First-principles data

compound, space group, functional, high-frequency dielectric constant, refraction index, double refraction, below-bandgap Fresnel reflectance, electronic polarisability [Å³ per formula unit]
Cu3Ni(OH)6Cl2, R-3m, DFT-HSE06, 3.27, 1.81, 0.021, 0.083, 19.2